Simulation summary

Within PBE0-D3(BJ)/SMD//B3LYP-D4, Si-O bond breaking by H2SO4(aq) in SiO2 modeled as a Si(OH)F2-OSiH3 cluster (3 further explicit waters, etchant at 1 mol/L, its parts already together, associative path) (remark: this method missed its lab check) is found to have an activation free energy at 25 °C (largest rise from the reactants or any earlier minimum) of 73.1 kJ/mol and a common logarithm of the transition-state theory (TST) rate per bond per second with 1 molar pre-associated etchant at 25 °C of 0.0.